When MgCr4 (space group No. 87) is calculated with r²SCAN, the volume is 12 Å³/atom. We ran r²SCAN on Cu2TaTi (space group No. 47) (keeping the TiTaAl2 lattice) and found that its near-Fermi-level density of states (DOS, window half-width ≈ 0.2 eV) is 1.056 states/eV per atom and its mean magnitude of the group velocity on the Fermi surface is 3.801 10⁵ m/s. We ran PET-MAD-S 1.6 (machine-learned potential) on ZrAuGe2 (space group P4/mmm) and found that its K0 is 121 GPa. We ran HSE on Pd4AuSn (space group C2) and found that its computed E_gap is 0.0 eV. When CsRbMg2Sb2 (space group P4mm) is calculated with PBEsol on HSE06 bands + SOC, the directionally averaged electron mobility at 300 K is 119.3 cm2/V·s, the 300 K electron mobility parallel to the basal plane is 160.4 cm2/V·s, the electron mobility μe in the c direction at 300 K is 37.05 cm2/V·s, the 300 K hole mobility μp, avg. over crystal directions is 53.94 cm2/V·s, the in-plane (ab) hole mobility at 300 K is 74.01 cm2/V·s and the hole mobility parallel to c at T = 300 K is 13.80 cm2/V·s. When KLuO2 (space group P63/mmc) (+2.25% shear strain between [1-100] and [11-20]) is calculated with GGA-PBEsol, the lowest q = 0 optical phonon frequency ν_opt (minus sign if imaginary) is 41.16 cm⁻¹. We ran GGA-PBEsol on AuCaSb (space group No. 186) (ε_[1-100] = +2.4%, uniaxial) and found that its near-Fermi-level density of states (DOS, window half-width ≈ 0.2 eV) is 0.069 states/eV per atom, its energy relative to the unstrained structure is 3.473 meV per atom and its longitudinal stress in uniaxial tension (+) or compression (−) is 1.906 GPa. When Rh5Mg (space group No. 189) is calculated with r²SCAN (remark: without LO-TO splitting), the ω_max(Γ) is 316 cm⁻¹. When Al2CaB2O7 (space group No. 155) (at 4 GPa) is calculated with r2SCAN+D4, the lowest q = 0 optical phonon frequency ν_opt (minus sign if imaginary) is -62.95 cm⁻¹, the average high-frequency dielectric constant is 2.415, the zero-frequency electronic refractive index (directional average) is 1.554 and the birefringence n∥ − n⊥ relative to the optic axis is -0.070. We ran PET-MAD-S 1.6 (machine-learned potential) on AlInTi4C2 (space group No. 187) and found that its K0 is 133 GPa. When C15 Co2Nb (space group No. 227) (+3% [111] uniaxial strain, lateral dimensions fixed) is calculated with HSE, the lowest q = 0 optical phonon frequency ν_opt (minus sign if imaginary) is -106.4 cm⁻¹. When CuRb2Sc3O6 (space group No. 12) is calculated with DFT-LDA (remark: doubtful: it includes the strain energy of another functional's geometry), the energy relative to the composition-weighted average of ScCuO2 and ScRbO2 in their R-3m forms is 144.0 meV per atom.